Computed values

[GGA-PBEsol] alpha-quartz O₂Si in P3₂21: static dielectric constant = 4.6; vs experiment: static permittivity 4.3 (quartz, static)
[r²SCAN] CoPt₃Si₄Sr₂ in P4̄m2: density = 8.654 g/cm³, mean distance to the nearest neighbour = 2.602 Å, lattice constant a = 4.237 Å, lattice constant c = 9.960 Å, mean distance from the Co site to its 4 nearest neighbours = 2.429 Å
[PBEsol+DMFT] Al₅Fe₄Ir in P4/mmm, -1.6% biaxial strain in the (001) plane: calculated band gap = 0.00 eV
[HSE] B₆ScTi₂ in P6/mmm: elastic constant C33 = 461.6 GPa, elastic constant C44 = 255.2 GPa, Poisson's ratio (Hill average) = 0.105, longitudinal speed of sound in a polycrystal = 11.83 km/s, transverse speed of sound in a polycrystal = 7.856 km/s, elastic Debye temperature = 1236 K